## the reaction Mo(CO)6* → Mo(CO)5* + CO* on Mo(321) precovered with 10.8 O per nm², 1.67 nm² cell
r2SCAN+rVV10//rev-vdW-DF2 results
remark: the same calculation in rev-vdW-DF2 missed its lab check on clean surfaces' barriers; the layer rearranges into a higher form than its reference, and a lower one may exist; any barrier to entering the layer is left out
E_a,app (from the gas-phase reactant): -0.63 eV

## reaction Ru(MeCp)2* → Ru(cyclo[C(CH2)CHCHCHCH])(MeCp)* + H* on Ru(0001) precovered with 7.5 CO per nm², 1.59 nm² cell
optB88-vdW//rev-vdW-DF2 results
remark: the same calculation in rev-vdW-DF2 missed its lab check on clean surfaces' barriers; any barrier to entering the layer is left out
E_a,app (from the gas-phase reactant): -1.10 eV

## reaction Rh(EtCp)(chd)* → Rh(chd)* + (EtCp)* on Rh(111) precovered with 5.7 NH per nm², 1.57 nm² cell, chd: 1,3-cyclohexadiene
RPBE//rev-vdW-DF2 results
remark: DFT didn't follow the whole path
E_a,app (from the gas-phase reactant): 3.08 eV

## the reaction N2H4* → NH2NH* + H* on Ir(111) precovered with 3.1 acac per nm², 1.61 nm² cell, acac: acetylacetonate
optB88-vdW//rev-vdW-DF2 results
remark: the same calculation in rev-vdW-DF2 missed its lab check on clean surfaces' barriers; the layer has a lower arrangement that the search missed; the barrier may be too high, as the path starts above the reactants' lowest state; the search may have missed a lower arrangement of the layer; any barrier to entering the layer is left out
E_a,app (from the gas-phase reactant): -0.44 eV